| formula | system | functional | remark | log10 of the rate of passage through the TS in s⁻¹ per free site from the gas-phase reactant at 1 Torr and 600 °C |
|---|---|---|---|---|
| SiO2(101) surface in the α-cristobalite phase with a silanol number of 4.9 OH/nm² (single silanols) | etch step (*O)3ZrF + HF(g) → (*O)2ZrF2···*OH (HF adding across the Zr-O back bond; Zr in place of the reacting Si atom), in-plane cell area of 1.63 nm² | transition-state theory on RPBE//r²SCAN+rVV10 | r2SCAN+rVV10 missed its lab check on barriers; a lower path may exist | 2.6 |